Pt(001) top electrode / P4mm BaTiO₃(001) / SrO-terminated SrRuO₃(001) bottom electrode stack under short-circuit conditions, 17 cation planes ending in TiO₂, cubic perovskite SrRuO₃ and fcc Pt electrodes coherently matched to the film, abrupt single-domain model, P pointing from the top interface toward the bottom, plane 1 next to the top interface by r2SCAN+rVV10 (remark: not checked against measurements) => g(EF) for cation layer 1 0.093 per eV per cation, g(EF) for cation layer 2 0.0086 per eV per cation, g(EF) for cation layer 3 0.0072 per eV per cation, g(EF) for cation layer 4 0.00018 per eV per cation, g(EF) for cation layer 5 0.00036 per eV per cation, g(EF) for cation layer 6 5.2e-06 per eV per cation
aq. reaction producing AlCl₂(ONH₂)(H₂O) + H₂O from H₂O₂ + AlCl₂(NH₂)(H₂O), 1 M in pure H2O, no dissociation, no explicit solvent waters by ωB97M-V/C-PCM//B3LYP-D4 (remark: checked against only a few measurements) => Gibbs free energy of reaction at 25 °C -97.3 kJ mol⁻¹
reaction Ti(N(CH3)2)3Cp(g) + 4 SiH2I2(g) → TiSi2(s) + CpH(g) + 2 SiI4(g) + 3 CH3NCH2(g) + 5 H2(g) by CCSD(T) with measured sublimation enthalpies and rev-vdW-DF2's formation energy of the solid => ΔHr at 298 K 3.37 eV
gallium zinc oxide (amorphous, 2 Ga per 1 Zn), O atom (bonded to 3 Ga; 3.71 Å from the defect) at interstitial H (charge -1; as H on metal; nearest metals Ga at 1.7 Å, Ga at 1.8 Å, Zn at 2.7 Å, Zn at 3.0 Å and Ga at 3.1 Å) by LAK on r2SCAN geometries (remark: such values missed their lab check; a learned potential made the glass; usually not the lowest form at this charge) => electric quadrupole coupling constant C_Q of the O-17 nucleus 4.84 MHz
elementary step SiI* + H* -> HI* + Si* on the Si-terminated HfSi(210) surface (axes b < c < a) by optB88-vdW//rev-vdW-DF2 (remark: not checked against measurements) => reaction energy with each species adsorbed separately 1.01 eV
GaAs (F-43m) with Hf on 6.25% of the Ga sites (1.4×10²¹ cm⁻³), periodic array of neutral dopants, at the undoped r2SCAN lattice, no spin-orbit coupling by TASK on r2SCAN geometries (remark: not checked against measurements) => computed average energy of the spin-majority Hf d gap state, referenced to the valence-band maximum 1.73 eV, computed minimum energy of the spin-majority Hf d level in the band gap, measured from the valence band maximum 1.49 eV, computed top of the majority-spin Hf d level in the gap above the valence band edge 1.90 eV, majority-spin in-gap Hf d level occupation 49 %, Hf-projected weight of the spin-majority Hf d gap state 64 %
CoO₂Pt (space group R3̄m), brittle cleavage parallel to the (0001) crystallographic plane, delafossite structure by r²SCAN (remark: this method missed its lab check; r2SCAN probably overstates the clean faces' magnetism; leaves out plastic flow and lattice trapping) => mode I Griffith fracture toughness 1.37 MPa m^0.5
monoclinic HfO2 (space group P21/c), Al on Hf's site next to S on O's site, charge -1, on the O site with 4 Hf at 2.14 to 2.25 Å, atom: S with 1 Al at 2.24 Å, 3 Hf at 2.48 to 2.54 Å and 5 O at 2.72 to 2.85 Å, part of the defect by PBEsol ΔSCF on r2SCAN geometries (remark: such values missed their lab check, which had only other elements) => S 2p core-level shift with respect to S_O in the 0 charge state 0.11 eV
ordered In₀.₅Ga₀.₅As, Ga knock-on, CuAu-type ordered zincblende, As_4 first-neighbour shell, 144 atoms, T = 0 K, direction [-0.41 -1 -0.02] at 41° to the closest bond, passing 1.3 Å from the As atom 4.7 Å ahead, one MD run with a 24.8 eV recoil by r2SCAN molecular dynamics => Ga–In distance of closest approach in the simulation cell 2.31 Å, In–In distance of closest approach in the simulation cell 2.88 Å
gas-phase abstraction Ir(acac)(CO)2 + O → Ir(CH3C(O)CHC(CH2)O)(CO)2 + OH, acac: acetylacetonate by ωB97X-D3(BJ) => relative entropy of the step-1-of-2 transition state with respect to the separated reactants at 298 K and 1 bar, triplet pathway -111.8 J/(mol K), zero-point term in the enthalpy of activation of step 1 of 2 on the triplet pathway, referenced to separated reactants -15.9 kJ mol⁻¹
ordered Hf₀.₅Zr₀.₅O₂ (space group Pc), Ta_Hf–F_O complex, spin-1/2 center of approximate C1 symmetry in the -1 charge state, on the O site bonded to 2 Hf and 2 Zr (mean bond length 2.19 Å), polar o-phase, Hf and Zr ordered on alternate (001) planes by PBEsol on HSE06 geometries (remark: this charge is never the stable one) => net unpaired spin on all fluorine atoms combined 0.00 electrons, net unpaired spin on all hafnium atoms combined 0.06 electrons, net unpaired spin on all oxygen atoms combined 0.29 electrons, net unpaired spin on all tantalum atoms combined 0.47 electrons, net unpaired spin on all zirconium atoms combined 0.18 electrons
4H-CSi, P_Si–P_C complex, 4H polytype, charge +1, spin 1/2, on the hexagonal site of C and the quasi-cubic site of Si, about Cs symmetry, nucleus: C with 4 Si at 1.88 to 1.89 Å, 4.49 Å from the atom with the most spin, mean of 2 alike by PBEsol on HSE06 geometries (remark: this charge is never the stable one) => isotropic HFCC for ¹³C 19.6 MHz, b(¹³C) (where A∥ = a + 2b) 0.66 MHz, spin density integrated over the atom's Voronoi cell 0.009 electrons
indium gallium oxide (amorphous, 1 In per 1 Ga), O atom (bonded to 3 In; 3.29 Å from the defect) at an O vacancy holding two H (charge +2; as one H on metal and a hydroxyl; the missing O was bonded to 3 In and 1 Ga; nearest metals In at 2.0 Å, In at 2.2 Å, Ga at 2.4 Å, In at 2.8 Å and In at 3.8 Å) by r²SCAN (remark: such values missed their lab check; a learned potential made the glass) => electric quadrupole coupling constant C_Q of the O-17 nucleus 5.02 MHz, electric field gradient asymmetry parameter 0.44
bare NiO(100), reaction Ni* + ZrCl4(g) → [1 Zr in Ni's place, with 2 Cl adsorbed]* + NiCl2(g) at a top Ni atom (originally bonded to 5 O), 1.38 nm² cell by ωB97M-V//r2SCAN+rVV10 (remark: not checked against measurements) => conversion energy ΔE_conv -1.69 eV
In-Ga-Zn oxide (amorphous, 1:2:1 metal atomic ratio), O atom (bonded to 1 In, 2 Ga and 1 Zn; 2.98 Å from the defect) at interstitial H (charge -1; as H on metal; nearest metals Ga at 1.5 Å, Ga at 2.6 Å, Ga at 2.8 Å, Ga at 3.4 Å and Zn at 3.4 Å) by r²SCAN (remark: such values missed their lab check; a learned potential made the glass; usually not the lowest form at this charge; includes a lasting rearrangement of the glass; the sign means little, as η is near 1) => electric quadrupole coupling constant C_Q of the O-17 nucleus -2.42 MHz, electric field gradient asymmetry parameter 0.99
2H-MoS₂ (space group P6₃/mmc), Hᵢ–Se_S complex, 2H polytype, at the measured lattice, charge +1, atom: Se with 3 Mo at 2.53 Å and 7 S at 3.08 to 3.20 Å, part of the defect by r²SCAN => net Bader charge on Se in the ground state -0.39 e
a shorted capacitor of polar (Pca21) Hf0.5Zr0.5O2 (111) between Ru(0001) electrodes, 6 cation planes thick, ordered alloy, hcp Ru strained to fit the film, abrupt single-domain model, polarization counted from cubic fluorite, with Zn in place of all the outermost cations and 1 O removed for each outermost cation at its top interface, polarized away from the top interface, planes counted from the interface that the polarization points away from by r2SCAN+rVV10 (remark: not checked against measurements) => g(EF) for cation layer 1 0.096 per eV per cation, g(EF) for cation layer 2 0.0091 per eV per cation, g(EF) for cation layer 3 0.00045 per eV per cation, g(EF) for cation layer 4 0.00031 per eV per cation, g(EF) for cation layer 5 0.0056 per eV per cation, g(EF) for cation layer 6 0.12 per eV per cation
AlAs (space group F4̄3m), stretched along [100] with all other stress components relaxed to a constant 8 GPa hydrostatic pressure, stress and strain in excess of their hydrostatic values by r²SCAN => enthalpy per atom at 1% tensile strain relative to zero strain 0.5 meV per atom, enthalpy per atom at 2.5% tensile strain relative to zero strain 3.4 meV per atom, enthalpy per atom at 5% tensile strain relative to zero strain 14.1 meV per atom, enthalpy per atom at 7.5% tensile strain relative to zero strain 32.6 meV per atom, enthalpy per atom at 10% tensile strain relative to zero strain 59.4 meV per atom, enthalpy per atom at 12.5% tensile strain relative to zero strain 95.0 meV per atom
CH₃CCHCCH₃ surface species on a Ni₂Al₃(101̄1) slab with aluminum termination by optB88-vdW//rev-vdW-DF2 (remark: the same calculation in rev-vdW-DF2 missed its lab check) => ΔEf [CH₄(g)/H₂(g) reference] 3.59 eV
α-cristobalite SiO₂(101) at a hydroxyl coverage of 4.9 nm⁻² (one OH per silanol Si), reaction Al-O-H* + AlMe3 → Al-O-AlMe2* + CH4 (next cycle's ligand exchange; following O-H* + AlMe3 → O-AlMe2* + CH4 and then O-AlMe2* + H2O → O-AlMe(OH)* + CH4 and then O-AlMe(OH)* + H2O → O-Al(OH)2* + CH4; the grafted Al is bonded to one O and one OH of the surface), simulation box cross-sectional area: 1.63 nm2 by r2SCAN+rVV10 (remark: the reference surface relaxed to a lower form; the starting fragment isn't quite the equation's) => TS bond length of the new H-C bond 1.44 Å, TS bond length of the new Al-O bond 1.88 Å, TS bond length of the scissile O-H bond 1.20 Å, TS bond length of the scissile Al-C bond 2.11 Å, lower bound on the magnitude of the TS imaginary frequency 772 cm^-1
wurtzite AlN (space group P63mc), Zn on Al's site, charge +1, spin 1, about Cs symmetry, nucleus: N with 3 Al at 1.91 Å and 1 Zn at 2.15 Å, with the most spin, mean of 2 alike by PBEsol on HSE06 geometries => isotropic ¹⁴N hfcc 4.55 MHz, ¹⁴N anisotropic hyperfine constant b (A∥ = a + 2b) 8.06 MHz, ¹⁴N quadrupole coupling constant e²qQ/h 3.31 MHz, spin density integrated over the atom's Voronoi cell 0.384 electrons
diamond cubic Si, Coᵢ–Zn_Si complex, charge -1, spin 1, about C3v symmetry, nucleus: Si with 4 Si at 2.35 to 2.36 Å, 4.6 Å from the atom with the most spin, mean of 3 alike by DD-PBE0 on HSE06 geometries (remark: the isotropic part lacks core polarization) => isotropic ²⁹Si hyperfine parameter A_iso -3.95 MHz, ²⁹Si anisotropic hyperfine parameter b (with A∥ = a + 2b) -0.60 MHz
reaction MoF₆* + H* → MoF₅* + HF* on Si-terminated Mo₃Si(110) precovered with 14.8 H per nm², slab area 1.35 × 10⁻¹⁴ cm² per cell by rev-vdW-DF2 (remark: the layer rearranges into a higher form than its reference, and a lower one may exist) => stretched Mo-F bond length in the TS geometry (bond breaking) 2.23 Å, F-H bond length in the transition state (forming bond) 1.25 Å, rigid-slab imaginary frequency at the first-order saddle point, given as a positive number 1116 cm^-1, net Bader charge on the adsorbate in the activated complex -1.12 e, ZPVE correction to the forward barrier height -0.11 eV
pre-reaction complex of the gas-phase protolysis Al(CH₃)₂Cl + (CH₃)₃CNH₂ → Al((CH₃)₃CNH)(CH₃)₂ + HCl, total electron spin 0 by ωB97X-D3(BJ) => Al-Cl bond length (bond that breaks during the reaction) 2.18 Å, bond order (Mayer) of the Al–Cl bond broken on going from reactants to products 1.00, H-N bond length (bond that breaks during the reaction) 1.02 Å, bond order (Mayer) of the H–N bond broken on going from reactants to products 0.94, Al–N distance (bond formed in the reaction) 2.05 Å, Mayer bond order of the Al–N bond formed in the reaction 0.53
amorphous Zn₂SiO₄ network, reaction Zn-O + NH3 → Zn-NH2 + H-O of one molecule with one Zn-O bond, a single representative Zn–O bond, 2.07 Å, whose attacked Zn has 4 O nearest neighbours and whose leaving O has 1 Si and 3 Zn at angles of 98°, 113° and 121° to it, with the molecule next to the bond prior to reaction by r2SCAN+rVV10 (remark: a learned potential made the glass; other bonds change too) => Bader charge on the attacked Zn atom 1.26 e, atoms-in-molecules (AIM) net charge of the leaving oxygen -1.50 e, Bader charge of the nitrogen from the molecule -1.33 e, q_Bader(transferred H) 0.48 e
MoP (space group P6̄m2), Y diffusing by the vacancy mechanism, substituting for Mo, as a complex with a vacant Mo site by PBEsol on r2SCAN geometries (remark: the same calculation in r2SCAN missed its lab check; a structure wasn't relaxed in its final electronic state) => extrinsic diffusion activation energy (fixed vacancy concentration) 3.92 eV
GaP (space group F4̄3m), hydrogen interstitial at the Ga-core Lomer edge dislocation, Burgers vector 1/2⟨110⟩, line along ⟨110⟩, glide plane (001), core structure: 5/7 ring, one defect per 15.4 Å of line by r²SCAN (remark: this method missed its lab check in Si; includes the potential of a charged line, which depends on the cell; the crystal between the cell's cores is strongly sheared) => Eb to the dislocation (Eb > 0 attractive), EF − E_VBM = 0.34 eV 1.68 eV, Eb to the dislocation (Eb > 0 attractive), EF − E_VBM = 1.14 eV 1.46 eV
aqueous reaction Si(NHSiH₃)F₂-NHSiH₃ + HF + HCl (Si–N cleavage, silicon nitride cluster model), 1 M pre-complexed etchant, +3 explicit H2O, associative route, alternative to the lowest route found by LC-ωPBE-D3(BJ)/SMD//B3LYP-D4 (remark: this method missed its lab check; ωB97M-V's Si-N barriers are far below those from measured etch rates) => ΔG‡ at 25 °C (maximum rise in G from the reactants or any prior minimum) 61.1 kJ mol⁻¹
near-interface indium vacancy at the Al₂O₃/In₀.₅Ga₀.₅As(001) interface with cation termination, site bound to 2 As and 3 O in In₀.₅Ga₀.₅As, 0.3 Å from interface 2, where its lower cation-terminated (001) face meets Al₂O₃ by HISS (remark: one site in one model; shallow levels aren't counted; the defect moves or rebonds away from this site; includes a wider rearrangement of the stack) => most stable defect charge state with the Fermi energy at the valence-band maximum of In₀.₅Ga₀.₅As 1 e, stable charge q at the In₀.₅Ga₀.₅As conduction-band edge Fermi level position -1 e
dissociation of adsorbed CH₃CH(CH₃)OH into adsorbed CH₃C(CH₃)OH and H on Ru(0001) with 1.9 preadsorbed Cp ligands per nm², slab area 1.59 × 10⁻¹⁴ cm² per cell by RPBE//rev-vdW-DF2 (remark: the clean surface's cell may differ in width) => transition-state energy relative to that on the clean surface, both referenced to the gas phase 0.47 eV
initially bare Cu(100), after adsorbing 11.8 S per nm², reaction 1/2 S2(g) → S(surface), 1.01 nm² cell by rev-vdW-DF2//r2SCAN+rVV10 (remark: r2SCAN+rVV10 missed its lab check; a rebuilt layer, which a real surface needn't reach) => mean reaction energy between zero coverage and this coverage -1.66 eV, average reaction energy from 7.9 per nm² to this coverage -1.02 eV
Al₃Ta (space group I4/mmm), brittle cleavage parallel to the (101) crystallographic plane, D022 structure, cut plane spacing 0.87 Å, both fracture faces Al-terminated by r2SCAN+rVV10 on r2SCAN geometries (remark: not checked against measurements; r2SCAN probably overstates the clean faces' magnetism) => work of cleavage into two relaxed (1×1) surfaces 4.99 J/m^2, ideal work of separation W_sep to create two unrelaxed surfaces 5.07 J/m^2, σ_max of the rigid traction–separation curve (estimated at the r²SCAN peak position) 29.1 GPa